According to r²SCAN, B4Fe2Mo [Immm] has an imaginary part of the interband dielectric function at 3 eV of 17 and an imaginary part of the interband dielectric function at 5 eV of 10. At the r²SCAN level, AsCTiV [P-6m2] shows an imaginary part of the interband dielectric function at 0.5 eV of 56, an imaginary part of the interband dielectric function at 0.75 eV of 49, an imaginary part of the interband dielectric function at 1 eV of 46, an imaginary part of the interband dielectric function at 1.25 eV of 36, an imaginary part of the interband dielectric function at 1.5 eV of 32 and an imaginary part of the interband dielectric function at 2 eV of 17. According to r²SCAN, CuP2PdSr2 [P-6m2] has an imaginary part of the interband dielectric function at 3 eV of 8.8 and an imaginary part of the interband dielectric function at 5 eV of 6.0. At the r²SCAN level, In8Mg2Sn [C2/m] shows an imaginary part of the interband dielectric function at 3 eV of 6.3 and an imaginary part of the interband dielectric function at 5 eV of 1.6. At the r²SCAN level, CIn2Zr6 [P4/mmm] shows an imaginary part of the interband dielectric function at 3 eV of 16 and an imaginary part of the interband dielectric function at 5 eV of 8.7. According to r²SCAN, ZrVZn4 [F-43m] has an imaginary part of the interband dielectric function at 0.5 eV of 31, an imaginary part of the interband dielectric function at 0.75 eV of 34, an imaginary part of the interband dielectric function at 1 eV of 24, an imaginary part of the interband dielectric function at 1.25 eV of 26, an imaginary part of the interband dielectric function at 1.5 eV of 31 and an imaginary part of the interband dielectric function at 2 eV of 30. At the r²SCAN level, AlLa2Pt6 [P-3m1] shows an imaginary part of the interband dielectric function at 0.5 eV of 29, an imaginary part of the interband dielectric function at 0.75 eV of 41, an imaginary part of the interband dielectric function at 1 eV of 26, an imaginary part of the interband dielectric function at 1.25 eV of 22, an imaginary part of the interband dielectric function at 1.5 eV of 23 and an imaginary part of the interband dielectric function at 2 eV of 26. According to r²SCAN, CaNi2Sb2 [P4/nmm] has an imaginary part of the interband dielectric function at 3 eV of 8.7 and an imaginary part of the interband dielectric function at 5 eV of 6.9. According to r²SCAN, VFeCoGe [F-43m] has an imaginary part of the interband dielectric function at 3 eV of 21 and an imaginary part of the interband dielectric function at 5 eV of 9.4. According to r²SCAN, As2AuPd5 [Immm] has an imaginary part of the interband dielectric function at 0.5 eV of 89, an imaginary part of the interband dielectric function at 0.75 eV of 68, an imaginary part of the interband dielectric function at 1 eV of 42, an imaginary part of the interband dielectric function at 1.25 eV of 27, an imaginary part of the interband dielectric function at 1.5 eV of 22 and an imaginary part of the interband dielectric function at 2 eV of 15. At the r²SCAN level, Al2Ge2Sr3 [Immm] shows an imaginary part of the interband dielectric function at 3 eV of 13 and an imaginary part of the interband dielectric function at 5 eV of 5.3. According to r²SCAN, AlBi2Hf6 [P-62m] has an imaginary part of the interband dielectric function at 3 eV of 15 and an imaginary part of the interband dielectric function at 5 eV of 10.